Calculated properties

When a silicon dopant on a platinum site in L12 Ni3Pt (1 in 8) is calculated with DFT-r2SCAN, the DOS near E_F (about ±0.4 eV) is 1.013 states/eV per atom, the spin polarization near the Fermi level is -66.57 %, the total spin moment m_s of the cell is 20.51 μB and the highest spin magnetic moment among all atomic sites is 0.862 μB.

When the neutral calcium vacancy in Pd3RhCa4 in P4/mmm, tetragonal (32-atom cell) is calculated with DFT-PBEsol, the DOS near E_F (about ±0.4 eV) is 0.417 states/eV per atom.

We ran SCAN+rVV10 on ZrTaAu8 in Cmmm and found that its DOS near E_F (about ±0.4 eV) is 0.468 states/eV per atom.

When a titanium dopant on a hafnium site in TaHfN2 in P-3m1, trigonal (1 in 9) is calculated with HSE12s, the DOS near E_F (about ±0.4 eV) is 0.360 states/eV per atom.